First-principles data

Formula & Symmetry & Case & Method & Remark & Net magnetic moment [μB/atom] \\
\hline
CoNiCuAl & #216 & - & r2SCAN meta-GGA & not the ground state & 0.48 \\
VMnAs & #129 & +0.75% biaxial strain in the (100) plane & DFT (PBEsol) & doubtful: the cells may differ in a second way, such as a distortion that only some of them made, so their differences needn't come from the stated change & 0.69 \\
Y6CoBr10 & #2 & -3% uniaxial strain along [100], other dimensions held & DFT (PBE) & - & 0.06 \\
Be5CoO6 & #8 & - & r2SCAN meta-GGA & not the ground state & 0.25 \\